The band of the O-H stretch of weakly hydrogen-bonded OH bonded to Si (the higher in wavenumber of 2 such; one mode per cell) at the reacting site before the step O-HfI3* + H → O-HfI2* + HI (earlier: HfI4 binds at O-H and loses I as HI) on α-cristobalite SiO2(101) with 4.9 single silanols per nm² (1.6 nm² cell) was studied in r²SCAN+rVV10 (remark: not checked against measurements), where its surface-normal component of the infrared intensity per cell equals 130 km/mol.